At the RPBE level, RbNaS in P4/nmm, #129 (remark: doubtful) shows a hole conductivity effective mass (directional harmonic mean) of 1.587 m_0.
At the DFT-r2SCAN level, SrAl₂TiO₆ in R32, #155 shows a hole conductivity effective mass (directional harmonic mean) of 1.329 m_0.
According to DFT-PBEsol, HfGe5N8 in I-4 (remark: doubtful) has a hole conductivity effective mass (directional harmonic mean) of 1.043 m_0.
According to PBE+D3(BJ), Si₃GeN₄SeO in P1, #1 (+1.5% biaxial strain in the (100) plane) (remark: doubtful) has a hole conductivity effective mass (directional harmonic mean) of 3.127 m_0.
According to PBE+D3(BJ), W₃MoS₂Se₆ in P3m1, #156 (+1.6% biaxial strain in the (0001) plane) (remark: doubtful: the gap is so narrow that the bands may be inverted) has a hole conductivity effective mass (directional harmonic mean) of 0.969 m_0.
According to DFT-PBE, Mg₃CdZn₄O₈ in Pm, #6 (+1.5% shear strain between [001] and [010]) has a hole conductivity effective mass (directional harmonic mean) of 0.713 m_0, a strain energy per atom of 0.355 meV atom⁻¹ and a shearing stress (τ) of 0.581 GPa.
At the DFT-PBEsol level, Mg₃CdS₄ in P-43m, #215 (-4.5% biaxial strain in the (111) plane) shows a hole conductivity effective mass (directional harmonic mean) of 0.576 m_0, a strain energy per atom of 31.08 meV atom⁻¹ and an average in-plane stress (σxx + σyy)/2 (tensile > 0) of -4.845 GPa.
According to DFT-PBEsol, Na₃AsSe₃ in P2₁3, #198 (-2.4% biaxial strain in the (001) plane) has a hole conductivity effective mass (directional harmonic mean) of 1.695 m_0, a strain energy per atom of 4.293 meV atom⁻¹ and an average in-plane stress (σxx + σyy)/2 (tensile > 0) of -1.044 GPa.
At the DFT-PBE level, GeSi9 in I-4m2 shows a hole conductivity effective mass (directional harmonic mean) of 0.210 m_0.
According to DFT-PBEsol, Sn₃GeSi₂N₈ in Pm, #6 (at 2 GPa) (remark: doubtful) has a hole conductivity effective mass (directional harmonic mean) of 1.544 m_0.
According to DFT-PBE, Mg2HfSnO6 in Fm-3m (at 4.5 GPa) (remark: doubtful) has a hole conductivity effective mass (directional harmonic mean) of 1.490 m_0.
According to revPBE, CaScBiTe₂Se₂ in P2/m, #10 has a hole conductivity effective mass (directional harmonic mean) of 0.399 m_0.
According to DFT (LDA), rock salt CsF (at 4 GPa) has a hole conductivity effective mass (directional harmonic mean) of 1.463 m_0.
At the GLLB-SC level, Li₄SiGeO₆ in Cm, #8 (remark: doubtful: the differences between the cells may be largely numerical noise or rounding) shows a hole conductivity effective mass (directional harmonic mean) of 2.833 m_0.
Experiment gives unstrained AlSb (zincblende, F-43m) a hole mass of 0.4 m_e (300 K). At the DFT-r2SCAN level, AlSb in F-43m, #216 (+1% uniaxial strain along [111], other dimensions held) shows a hole conductivity effective mass (directional harmonic mean) of 0.201 m_0.
At the PBE+D3(BJ) level, hexagonal La2O3 in P-3m1 (-1% biaxial strain in the (0001) plane) (remark: doubtful) shows a hole conductivity effective mass (directional harmonic mean) of 1.633 m_0.
At the PBE+D3 level, In2GaAlO6 in Cm shows a hole conductivity effective mass (directional harmonic mean) of 3.584 m_0.
According to DFT (LDA), Mo₂SSe₂Te in P3m1, #156 (+1.5% biaxial strain in the (0001) plane) has a hole conductivity effective mass (directional harmonic mean) of 0.871 m_0.
According to DFT-r2SCAN, Zr2TiSiO8 in Cmmm (-3% uniaxial strain along [100], other dimensions held) has a hole conductivity effective mass (directional harmonic mean) of 1.916 m_0, a strain energy per atom of 15.95 meV atom⁻¹ and a longitudinal stress in uniaxial tension (+) or compression (−) of -16.14 GPa.
According to DFT-PBE, BaPbHf₂O₆ in P4/mmm, #123 (remark: doubtful) has a hole conductivity effective mass (directional harmonic mean) of 1.587 m_0.
At the PBEsol+D3 level, TlGaS₂ in P-6m2, #187 (remark: doubtful: the gap is so narrow that the bands may be inverted) shows a hole conductivity effective mass (directional harmonic mean) of 0.197 m_0.
According to DFT-r2SCAN, InGa₂Al₃N₆ in Cm, #8 (at 16 GPa) (remark: doubtful) has a hole conductivity effective mass (directional harmonic mean) of 0.847 m_0.
According to PBE+D3(BJ), 3R-MoSSe in R3m, #160 (+2% biaxial strain in the (0001) plane, other dimensions held) has a hole conductivity effective mass (directional harmonic mean) of 0.706 m_0, a strain energy per atom of 10.90 meV atom⁻¹ and an average in-plane stress (σxx + σyy)/2 (tensile > 0) of 4.769 GPa.
According to DFT-PBEsol, MnNiF4 in Cmmm (remark: doubtful) has a hole conductivity effective mass (directional harmonic mean) of 2.842 m_0.
According to RPBE, anti-Ruddlesden-Popper Ca4Sb2O in I4/mmm has a hole conductivity effective mass (directional harmonic mean) of 0.262 m_0.
At the PW91 level, ScIn₃O₆ in R3, #146 (remark: doubtful) shows a hole conductivity effective mass (directional harmonic mean) of 2.004 m_0.
At the r2SCAN+rVV10 level, PbSnO₂ in Cmc2₁, #36 (at 3 GPa) shows a hole conductivity effective mass (directional harmonic mean) of 1.121 m_0.
At the PW91 level, Ba₂SrTi₃O₉ in Cmmm, #65 (at 5 GPa) (remark: doubtful) shows a hole conductivity effective mass (directional harmonic mean) of 1.129 m_0.
According to DFT-PBE, Mn₂YNbO₆ in Cc, #9 (remark: doubtful) has a hole conductivity effective mass (directional harmonic mean) of 4.135 m_0.
According to DFT-PBE, Y₂GeSiO₇ in Cm, #8 (remark: doubtful) has a hole conductivity effective mass (directional harmonic mean) of 3.095 m_0.
According to GLLB-SC, Zn₄SSe₂Te in I-4, #82 has a hole conductivity effective mass (directional harmonic mean) of 0.279 m_0.
According to PBE+D3(BJ), Hf₂ZrS₆ in R-3, #148 (+0.75% biaxial strain in the (0001) plane) has a hole conductivity effective mass (directional harmonic mean) of 0.653 m_0, a strain energy per atom of 1.154 meV atom⁻¹ and an average in-plane stress (σxx + σyy)/2 (tensile > 0) of 1.218 GPa.